First-principles data

According to DFT (LDA), trigonal PbMn2S6 (P-31m) (remark: not the ground state) has a theoretical band gap of 0.00 eV.